At the r2SCAN+rVV10 level, the reaction C2H3O2* → CH3* + CO2 at a full inhibitor layer of acetic acid (bound by AcOH → C2H3O2* + ½ H2; 5.2 per nm²) on distorted cubic TaN(100), bare (1.54 nm² surface unit cell) (remark: the ideal slab's distortion is peculiar to this cell) shows a C-C distance at the transition state (a bond that the reaction breaks) of 2.18 Å, a O-Ta distance at the transition state (a bond that the reaction breaks, shorter of two) of 2.19 Å, a O-Ta distance at the transition state (a bond that the reaction breaks, longer of two) of 4.25 Å and a lower bound on the transition state's imaginary frequency of 447 cm-1.